Simulation summary

DFT-r2SCAN run on Pb₃Se₅Sn₂, thin film exposing the (010) face, about 9 Å thick ({100} on the underlying cubic axes), with Ge for the outermost Sn finished: ionization energy = 4.48 eV
DFT-PBEsol run on AlTaTi, thin film exposing the (101̄0) face, about 8 Å thick, with Ga for the outermost Al finished: mean distance to the nearest neighbour = 2.604 Å, height between the outermost atoms = 6.525 Å, distance from a replaced site to the nearest atom of the rest of the film = 2.577 Å
DFT-PBEsol run on As₄Ca₂MnNi₃ (C222), P_As (site 1 of 3), 1 in 12 finished: density of states within about 0.4 eV of the Fermi level = 0.507 states/eV per atom, spin polarisation near the Fermi level = 3.32 %, net spin moment of the cell = 10.26 μB, largest spin moment on one atom = 3.188 μB
DFT-r2SCAN run on Hf₅In₃ (P6₃/mcm) finished: lattice constant a = 8.406 Å, lattice constant c = 5.776 Å